According to GFN1-xTB (tight binding), In2PAs (No. 156) has a shear modulus (Hill average) of 19.56 GPa, a Young's modulus (Hill average) of 52.97 GPa, an elastic constant C11 of 88.34 GPa, an elastic constant C12 of 48.93 GPa, an elastic constant C13 of 40.57 GPa and an elastic constant C33 of 109.4 GPa.